Simulation summary

| Crystal | Symmetry | System | Method | Result |
|---|---|---|---|---|
| cubic Mg2OSc6 | No. 225 | - | r2SCAN+D3(BJ)-ATM | DOS within ~0.2 eV of E_F 0.924 states/eV per atom |
| orthorhombic Al2Ni5Zn | No. 65 | - | r2SCAN | DOS within ~0.2 eV of E_F 0.295 states/eV per atom |
| orthorhombic BaIrO2 | No. 63 | biaxial ε_∥ = +2%, (010) plane | HSE12s | DOS within ~0.2 eV of E_F 0.374 states/eV per atom; elastic strain energy 7.321 meV atom⁻¹; average in-plane stress (tensile positive) 3.279 GPa |
| orthorhombic ReSe4Zr | No. 65 | cell parameters taken from ReTiSe4 | r2SCAN | DOS within ~0.2 eV of E_F 0.790 states/eV per atom |
| hexagonal InO3V | No. 194 | cell parameters taken from VGaO3 | LDA | DOS within ~0.2 eV of E_F 0.823 states/eV per atom; spin polarization near E_F 99.16 %; largest on-site spin moment 1.544 μB |
| rhombohedral PtTe | No. 166 | sheared by +1.5% between the [11-20] and [1-100] axes | vdW-DF-C09 | DOS within ~0.2 eV of E_F 0.464 states/eV per atom; mean magnitude of the group velocity on the Fermi surface 8.030 10⁵ m/s |
| orthorhombic Ag2SnTl3Zr2 | No. 69 | - | vdW-DF-cx | DOS within ~0.2 eV of E_F 0.429 states/eV per atom |
| monoclinic Ce4IrS2Se | No. 10 | - | v2-sregTM | DOS within ~0.2 eV of E_F 1.970 states/eV per atom; spin polarization near E_F 59.08 %; largest on-site spin moment 0.795 μB |
| tetragonal GdPRh | No. 109 | - | PBEsol | DOS within ~0.2 eV of E_F 0.507 states/eV per atom; spin polarization near E_F 7.98 %; largest on-site spin moment 6.930 μB |
| Ni2AuAl | F-43m | on the lattice of Ni2AuSn | LDA | DOS within ~0.2 eV of E_F 0.675 states/eV per atom; mean magnitude of the group velocity on the Fermi surface 4.963 10⁵ m/s; largest on-site spin moment 0.000 μB |
| tetragonal AuCoRh | No. 129 | - | rMS-RPBEl | DOS within ~0.2 eV of E_F 1.191 states/eV per atom; spin polarization near E_F -26.63 %; largest on-site spin moment 1.997 μB |
| InTe | Fm-3m | - | LDA | DOS within ~0.2 eV of E_F 0.441 states/eV per atom; mean magnitude of the group velocity on the Fermi surface 10.51 10⁵ m/s |